Calculated properties

The (1 3 0) facet of Hf3AlN [Cmcm, no. 63] was studied in r2SCAN meta-GGA (remark: on (130), with the saddle 0.52 eV below the gas), where its NH3 dissociation barrier starting from the gas-phase molecule at the r2SCAN level equals 0.00 eV.
The (0001) facet of Cu5Al [P-62m, no. 189] was studied in r2SCAN meta-GGA, where its specific surface energy equals 1.5 J m⁻².
The (1 1 0) facet of γ-lithium thiophosphate was studied in r2SCAN+rVV10, where its EA (semi-local DFT) equals 2.89 eV and its semilocal IP equals 6.00 eV.
Within r2SCAN meta-GGA, Tb2Zn2Ga3 [Cmcm] is found to have a bulk elastic modulus of 85 GPa.
NaScSe2 [R-3m, no. 166] (elements: metals) was studied in r2SCAN+rVV10, where its lowest formation energy of an A_B + B_A antisite defect pair equals 1.67 eV.
Within r2SCAN meta-GGA, the He_i defect in Mn4Ni15Ga [P4/mmm, no. 123] is found to have a binding energy of an extra helium atom to the host lattice of -4.51 eV, an effective volume of one added helium atom of 7.5 Å3 and a net cell magnetic moment change ΔM for one added He atom of 0.42 μB.
Within r2SCAN+rVV10, Ge4As2Te7 [R-3m, no. 166] is found to have a ΔH_f of 0.0 eV per atom.
Within r2SCAN meta-GGA, Ba4FePaO8 [Cmmm, no. 65] is found to have a crystal density of 6.73 g/cm³, a signed distance to the hull of all other phases (positive above) of 20 meV per atom and an E_coh per atom of 6.00 eV per atom.
bismuth niobate (BiNbO4) [Pbcn, no. 60] was studied in G₀W₀@r2SCAN, where its theoretical G₀W₀ gap equals 3.93 eV. Experiment gives BiNbO4 (phase not stated) a band gap of 3.5 eV.
half-Heusler ZrPdSn was studied in r2SCAN+rVV10, where its ΔH_f equals -0.9 eV per atom.
Within the study of adsorption in HSE06 (starting from r2SCAN's structures), the (1 0 1) facet of ZrMo2Al4 [I4/mmm, no. 139] (slab: large) is found to have an E_ads(Cl) from HSE06 of -1.223 eV.
The (1 1 0) facet of Ag8Hg3FeGe4O16 [Imm2, no. 44] was studied in r2SCAN meta-GGA, where its specific surface energy equals 0.6 J m⁻².